Computed values

According to SevenNet-0 (machine-learned potential), the (001) surface of Ca2BiF (space group P4/nmm) (8.8 Å film) has a surface energy of 0.24 J/m2.
According to r2SCAN, niobium-site cadmium in A15 Nb<sub>3</sub>Te (1 of 24 replaced) has a lattice constant a of 5.290 Å, a mean distance from the doped site to its 14 nearest neighbours of 3.117 Å and a change in volume per atom of 1.246 %.